{"formula": "As dangling bond (backed by one Al, one Ga and one In) with added F near the interface of Al2O3 on As-terminated In0.5Ga0.5As(001)", "case": "depth 0.8 Å in In₀.₅Ga₀.₅As from interface 2, between its lower As-terminated (001) face and Al₂O₃", "xc": "DFT (r2SCAN)", "remark": "one site in one model; the site was built around H, so may be tight; a lower structure may be missing; the passivant doesn't stay bonded at the defect; the defect moves or rebonds away from this site; not checked against measurements", "binding energy (positive if bound) relative to interstitial F 8.6 Å into the In0.5Ga0.5As (Fermi level at the CBM of In0.5Ga0.5As) [eV]": 1.42}